* cubic BaZrO3 (No. 221): r2SCAN+rVV10 m*_DOS,e 1.51 mₑ, smallest principal value of the conduction-band effective mass tensor 0.55 mₑ, m*e along the heaviest axis 0.55 mₑ, splitting between the lowest and next conduction bands at the conduction band minimum 0.00 eV, valence-band DOS effective mass 6.68 mₑ, hole effective mass in the lightest direction 2.00 mₑ
* Na5PbSb (P4/mmm): r2SCAN net spin moment 0.00 μB per atom
* Ge3As2Te6 (No. 166): optB86b-vdW V/N 27.2 Å³ per atom
* TaRuP (No. 216): r2SCAN V/N 16.4 Å³ per atom
* Li2RhAs (F-43m): r2SCAN fraction of incident solar radiation absorbed by a flat surface 33 %, Q_LSP (−ε′/ε″) at 633 nm 0.30, power reflection coefficient at 633 nm 46 %, visible light transmittance of a film 10 nm thick 41 %, variation of reflectance R with polarisation at 633 nm 0 points, imaginary part of the interband dielectric function averaged over 800–2500 nm 13.6
* SrBe2N2 (I4/mcm): r2SCAN calculated band gap 2.34 eV
* BaCu2S2 (No. 164): r2SCAN, quasi-harmonic to first order direction-averaged linear expansion coefficient αL(300 K) computed with the r2SCAN functional 25.3 10⁻⁶/K, r2SCAN Grüneisen parameter γ at 300 K 2.62, r2SCAN thermal pressure coefficient at 300 K 5.10 MPa/K
* ZrPdBi (F-43m): r2SCAN theoretical density 9.80 g/cm^3, decomposition energy (negative if stable) 123 meV per atom, cohesive energy 4.50 eV/atom, N(EF) 0.71 per eV per atom